Calculated properties

With DFT-PBEsol, we obtain for Y$_{2}$ZnAl in Amm2 a bulk modulus B of 63 GPa.